{"compound": "BePd2", "space_group": "I4/mmm", "method": "DFT-PBEsol", "mean energy of a set of vacancies [eV]": 1.54}